Calculated properties

Within r²SCAN+rVV10, one K atom on free-standing pristine monolayer 1T-ZrS2 (remark: not checked against measurements; may not be converged) is found to have an Eb for penetration through the sheet, from the landing site of 6.33 eV.